regular Si–O bond near the interface between amorphous SiO2 and amorphous La2O3 on top of it, 2.7 Å into the amorphous SiO2 from interface 1, total charge 0, reaction: Si-O + H2O → Si-OH + H-O by HSE06 + transition-state theory with a kT/h prefactor (remark: one path at one site in one model; more than one step, with one saddle converged; not checked against measurements) → common logarithm of the zero-point-corrected back-reaction rate in s⁻¹ at 125 °C -9.8, common logarithm of the zero-point-corrected back-reaction rate in s⁻¹ at 400 °C -0.3